{"compound": "SiO2(101) (α-cristobalite, 4.9 single silanols/nm²)", "system": "band of the torsion of OH bonded to Si (one mode per cell) at the reacting site after the step Mg-O-H* + HfCl4 → Mg-O-HfCl3* + HCl (earlier: MgCp2 binds at O-H and loses Cp as CpH, then H2O replaces the grafted group's Cp with OH, releasing CpH), 1.6 nm² cell", "method": "DFT-PBEsol", "remark": "such values missed their lab check in r2SCAN+rVV10; the product may have lower forms; less sure, as it couples to atoms that were held", "harm. freq. [cm⁻¹]": 481}